Simulation summary

Crystal	Space group	System	Theory	Remark	Result
SnZnTe2	-	isolated sheet	PBEsol	doubtful	EA 4.7 eV
SrCu3	R-3m	-	PBEsol	-	density of states N(E) averaged over approximately EF ± 0.4 eV 0.400 states/eV per atom
Sr3Pt4Ga7	P-1	Fe substituting for Pt (5-fold site), 1 in 8	PBEsol	-	lattice constant a 4.340 angstrom; b-axis length 8.294 angstrom; c-axis length 8.510 angstrom; average distance from the impurity site to the 5 nearest atoms 2.475 angstrom; ΔV_atom/V_atom -0.574 %
BaNiGe	Pnma	Si incorporated on the Ge sublattice (Si_Ge), 1 in 8	HSE06	-	ΔE_sub 0.1 eV
(010) In2HfSiO7 surface	Cm	8.8 Å film	PBEsol	-	calculated VBM–CBM gap 2.7 eV
rutile germanium dioxide	P42/mnm	Ru incorporated on the Ge sublattice (Ru_Ge), 1 in 8	HSE06	doubtful: two programs disagree under PBEsol	maximum atom-resolved spin moment 1.300 μ_B
TaPtS2Se2	Cm	isolated sheet, 4 layers	rVV10	-	density of states N(E) averaged over approximately EF ± 0.2 eV 0.601 states/eV per atom
Ag2CuAl2	R-3m	(10-11) surface, 9.9 Å film	PET-OMat-S (machine-learned potential)	-	surface energy σ 0.9 J/m^2
(110) MnPt2Al surface	P4/mmm	16.1 Å film	LDA	not the ground state	workfunction 5.0 eV
Sc2RuZn4	P4/nmm	-	PET-OMat-S (machine-learned potential)	-	lowest optical-branch frequency at the BZ center (negative for an imaginary mode) 73.28 1/cm
(10-11) Ni2Se3 surface	R-3c	7.5 Å film	PET-OMat-S (machine-learned potential)	-	surface energy σ 0.6 J/m^2
Mg2Ir3Zn3	Amm2	-	BLYP	-	density of states N(E) averaged over approximately EF ± 0.4 eV 0.523 states/eV per atom
ordered LiAl0.75Ga0.25Se2	I-4m2	-	PET-MAD-S 1.6 (machine-learned potential)	-	bulk elastic modulus 41 GPa
Cd7S4Se3	R3m	neutral Se vacancy (V_Se) (site 3 of 3), 42-atom cell	GAM	-	calculated largest eigenvalue gap in the neighborhood of the Fermi level 1.089 eV; calculated energy gap between occupied and unoccupied states 1.089 eV
CuAlTiS4	Imma	neutral Ti interstitial, 28-atom cell, from the pure elements	HSE06	doubtful: it includes the strain energy of another functional's geometry	ΔEf -0.2 eV
CaPd2Au4	I4/mmm	-	r2SCAN	-	lattice constant a 6.933 angstrom; c-axis length 5.396 angstrom; calculated density 13.33 g/cm³; mean NN distance 2.781 angstrom; average distance from Pd to its 10 nearest neighbors 2.811 angstrom
Pt2Pd2Ni5	C2/m	(100) surface, 20.8 Å film	PBEsol	-	calculated VBM–CBM gap 0.0 eV
CdGa2SnO6	C2/c	-	r2SCAN	-	cell volume per atom 14 Å3/atom
(110) CoPdNi2 surface	P4/mmm	9.1 Å film	PBEsol	-	surface energy σ 2.3 J/m^2
Pd2Ge	P31m	-	HISS	-	density of states N(E) averaged over approximately EF ± 0.4 eV 0.169 states/eV per atom
TaVWSi6	Fmm2	(010) surface, 4.0 Å film	PBEsol	-	density of states N(E) averaged over approximately EF ± 0.2 eV 1.051 states/eV per atom
(010) Pt5NiGeSi2 surface	Amm2	11.5 Å film	PBEsol	-	workfunction 5.3 eV
Zr4Ru	I4/m	-	HSE06	-	density of states N(E) averaged over approximately EF ± 0.4 eV 0.842 states/eV per atom
InAl6P4As3	R3m	-	r2SCAN	-	calculated largest eigenvalue gap in the neighborhood of the Fermi level 1.527 eV; calculated energy gap between occupied and unoccupied states 1.527 eV
LaAg2Sn	P63/mmc	(10-10) surface, 12.4 Å film	r2SCAN+SOC	doubtful: it includes the strain energy of another functional's geometry	surface energy σ 1.0 J/m^2
Ti3AuN	Cmcm	C substituting for N, 1 in 6	SevenNet-l3i5 (machine-learned potential)	-	ΔE_sub 2.0 eV
CaMoSiO5	C2/c	neutral Ca vacancy (V_Ca), 32-atom cell	MS0	-	calculated largest eigenvalue gap in the neighborhood of the Fermi level 1.807 eV; calculated energy gap between occupied and unoccupied states 0.000 eV
NiSnBi	R-3m	(11-20) surface, 8.5 Å film	r2SCAN	-	calculated VBM–CBM gap 0.0 eV
Pt2B	P63/mmc	Pb incorporated on the Pt sublattice (Pb_Pt), 1 in 16	r2SCAN	-	lattice constant a 3.009 angstrom; c-axis length 10.20 angstrom; average distance from the impurity site to the 3 nearest atoms 2.677 angstrom; ΔV_atom/V_atom 4.220 %
(110) HfZr4Zn surface	P4/mmm	8.9 Å film	SOGGA	-	workfunction 4.0 eV
Sr2LaRh	Cm	neutral Rh interstitial (Rh_i), 36-atom cell	HSE06	-	density of states N(E) averaged over approximately EF ± 0.4 eV 0.614 states/eV per atom
ordered Cs0.5Li0.5I	P4/nmm	neutral I vacancy (V_I) (6-fold site), 64-atom cell	HSE06	-	calculated largest eigenvalue gap in the neighborhood of the Fermi level 3.150 eV; calculated energy gap between occupied and unoccupied states 0.834 eV; total spin magnetic moment of the cell 1 μ_B; maximum atom-resolved spin moment 0.021 μ_B